Simulation summary

With optPBE-vdW, we obtain for a (001) thin film of CdHfF6 (around 8 angstroms thick, outermost fluorine swapped out for chlorine) an ionization potential of 8.48 eV. Calculations on the neutral copper vacancy in tetragonal Ni2CuIn in I-4m2 (supercell size: 32 atoms, reference: pure elements) with hybrid DFT (HSE06) (remark: doubtful: it includes the strain energy of another functional's geometry) yield a formation enthalpy of 0.71 eV.